With PBEsol, we obtain for O6 Te2 Ti1 in P21/c, #14 an average nearest-neighbor distance around Ti (CN = 6) of 1.956 Å.
With PBEsol, we obtain for Hf1 S8 Sn2 Ti1 in C2/m, #12 an average nearest-neighbor distance around Ti (CN = 6) of 2.444 Å and an average nearest-neighbor distance around Hf (CN = 6) of 2.540 Å.